DFT results

Crystal; Space group; System; Method; net magnetization [Bohr magnetons per atom]
V-Ru-Ag-Zn compound VRuAgZn; F-43m, cubic; fixed VRuRhZn cell; hybrid DFT (HSE06); 0.48